Simulation summary

Ag2HgSiSe4 [#82] by HSE06+D3 -> calculated E_gap 1.43 eV
CaNbO4 [#14] by HSE -> calculated E_gap 4.22 eV
KReO4 [#88] by HSE -> calculated E_gap 5.60 eV
Ti2Mo3Si3 [#87] by r²SCAN -> calculated E_gap 0.00 eV
BaC2O2N4·3H2O [#14] by r2SCAN+rVV10 -> calculated E_gap 4.79 eV
NiAs-type BaO [#194] by HSE -> calculated E_gap 3.81 eV; vs expt.: BaO (Fm-3m): band gap = 4.2 eV (single crystal)
Y6Al2SiS14 [P3] by HSE -> calculated E_gap 3.43 eV
BaTi(PO4)2 [C2/m] by HSE -> calculated E_gap 4.45 eV; vs expt.: BaTi(PO4)2 (phase not stated): band gap = 3.8 eV (298 K)
Rb4BiGa(IO3)10 [#5] by r2SCANh -> calculated E_gap 4.38 eV
Bi24InGa7O48 [#8] by r2SCANh -> calculated E_gap 3.66 eV
Mn3N [P6322] by r²SCAN -> calculated E_gap 0.00 eV
Sr2HfO4 [#138] by HSE -> calculated E_gap 5.42 eV